Calculated properties

With r2SCAN molecular dynamics, we obtain for one impact of a neutral 50 eV Ar atom on clean W(110) (normal incidence, aimed 0.1 Å from the topmost W atom, impact parameters 0.10 Å to top-layer W and 1.48 Å to W lying 2.1 Å below the top, slab temperature 0 K, at maximum force on the projectile) (remark: one trajectory, not a mean) an instantaneous force on the projectile of 157.7 eV/Å, an instantaneous distance of the projectile from the nearest tungsten atom of 1.33 angstrom, a projectile depth coordinate measured from the host's highest atom (positive into the solid) of -1.28 angstrom and a projectile kinetic energy Ek of 2.98 eV.
With r2SCAN molecular dynamics, we obtain for one impact of a neutral 25 eV Ne atom on bare monoclinic HfO2(-111) slab (incident along the normal, aimed at a point 0.1 Å from the highest Hf atom, on a line that passes 1.69 Å from O at the top and 0.10 Å from Hf 0.9 Å below the top, slab at 0 K, at the moment of the greatest force on the projectile) (remark: one trajectory, not a mean) an instantaneous force on the projectile of 97.0 eV/Å, an instantaneous distance of the projectile from the nearest hafnium atom of 1.31 angstrom, a projectile depth coordinate measured from the host's highest atom (positive into the solid) of -0.38 angstrom and a projectile kinetic energy Ek of 0.24 eV.
Calculations on one impact of a neutral 5 eV Ar atom on graphite (0001) substrate (incidence angle 60° from the surface normal, impact parameters 1.79 and 1.37 Å to two top-layer C atoms, slab at 0 K, at peak force on the projectile) with r2SCAN molecular dynamics (remark: one trajectory, not a mean) yield an instantaneous force on the projectile of 3.4 eV/Å, an instantaneous distance of the projectile from the nearest carbon atom of 2.53 angstrom and a projectile depth coordinate measured from the host's highest atom (positive into the solid) of -2.27 angstrom.
With r2SCAN molecular dynamics, we obtain for one impact of a neutral 6.8 eV Xe atom on clean Pt(111) (incidence angle 45° from the surface normal, impact parameters 1.34 and 1.03 Å to two top-layer Pt atoms, slab at 0 K, at peak force on the projectile) (remark: one trajectory, not a mean) an instantaneous force on the projectile of 9.2 eV/Å, an instantaneous distance of the projectile from the nearest platinum atom of 2.24 angstrom, a projectile depth coordinate measured from the host's highest atom (positive into the solid) of -1.75 angstrom and a projectile kinetic energy Ek of 2.96 eV.
Calculations on one impact of a neutral 15 eV Ar atom on Cl-passivated 2×1 Si(100) surface with each dimer atom capped by a single Cl (incident along the normal, aimed at a point 0.1 Å from the middle of the widest gap between the top atoms, on a line that passes 1.90 Å from Si 1.2 Å below the top and 0.15 Å from Si 2.5 Å below the top, slab at 0 K, at the moment of the greatest force on the projectile) with r2SCAN molecular dynamics (remark: one trajectory, not a mean) yield an instantaneous force on the projectile of 11.4 eV/Å, an instantaneous distance of the projectile from the nearest silicon atom of 1.88 angstrom and a projectile depth coordinate measured from the host's highest atom (positive into the solid) of 0.78 angstrom.
Calculations on one impact of a neutral 15 eV Ar atom on rearranged form of amorphous SiO2 with F (incident along the normal, on a line that passes 0.56 Å from F 1.4 Å below the top and 0.92 Å from Si 2.3 Å below the top, slab at 0 K, at the moment of the greatest force on the projectile) with r2SCAN molecular dynamics (remark: one trajectory, not a mean; a learned potential made the glass) yield an instantaneous force on the projectile of 17.7 eV/Å, an instantaneous distance of the projectile from the nearest fluorine atom of 1.75 angstrom and a projectile depth coordinate measured from the host's highest atom (positive into the solid) of -0.03 angstrom.
With r2SCAN molecular dynamics, we obtain for one impact of a neutral 5 eV H atom on monolayer of MoS2 (incident along the normal, aimed at a point 0.1 Å from the highest Mo atom, on a line that passes 1.77 Å from S at the top and 1.80 Å from S at the top, slab at 0 K, at the moment of the greatest force on the projectile) (remark: one trajectory, not a mean) an instantaneous force on the projectile of 24.6 eV/Å, an instantaneous distance of the projectile from the nearest molybdenum atom of 1.12 angstrom, a projectile depth coordinate measured from the host's highest atom (positive into the solid) of 0.45 angstrom and a projectile kinetic energy Ek of 0.05 eV.
With r2SCAN molecular dynamics, we obtain for one impact of a neutral 75 eV Ar atom on clean Cu(111) (normal incidence, aimed 0.1 Å from the topmost Cu atom, impact parameters 0.10 Å to top-layer Cu and 1.36 Å to Cu lying 2.1 Å below the top, slab temperature 0 K, at maximum force on the projectile) (remark: the pseudopotentials make the closest collision's repulsion too high; one trajectory, not a mean) an instantaneous force on the projectile of 192.1 eV/Å, an instantaneous distance of the projectile from the nearest copper atom of 1.14 angstrom, a projectile depth coordinate measured from the host's highest atom (positive into the solid) of -1.03 angstrom and a projectile kinetic energy Ek of 16.12 eV.
With r2SCAN molecular dynamics, we obtain for one impact of a neutral 15 eV Ar atom on clean Mo(110) (normal incidence, aimed 0.1 Å from the topmost Mo atom, impact parameters 0.10 Å to top-layer Mo and 1.47 Å to Mo lying 2.1 Å below the top, slab temperature 0 K, at maximum force on the projectile) (remark: one trajectory, not a mean) an instantaneous force on the projectile of 42.1 eV/Å, an instantaneous distance of the projectile from the nearest molybdenum atom of 1.65 angstrom, a projectile depth coordinate measured from the host's highest atom (positive into the solid) of -1.57 angstrom and a projectile kinetic energy Ek of 1.25 eV.
Calculations on one impact of a neutral 25 eV Ne atom on GaN(0001), with three Cl for every four top Ga atoms (incident along the normal, on a line that passes 1.42 Å from Cl 1.8 Å above the top and 0.16 Å from Ga 0.1 Å below the top, slab at 0 K, at the moment of the greatest force on the projectile) with r2SCAN molecular dynamics (remark: one trajectory, not a mean) yield an instantaneous force on the projectile of 21.1 eV/Å, an instantaneous distance of the projectile from the nearest nitrogen atom of 1.58 angstrom, a projectile depth coordinate measured from the host's highest atom (positive into the solid) of -0.72 angstrom and a projectile kinetic energy Ek of 8.69 eV.